r2SCAN+D3 gives monoclinic copper monoxide (C2/c, No. 15) (remark: the highest of several in any direction; with HSE06's ε∞) a LO phonon frequency at Γ of 657 cm-1.

DFT (LDA) gives Ce15B8N25 (R-3c) a ΔHf of -1.66 eV atom⁻¹.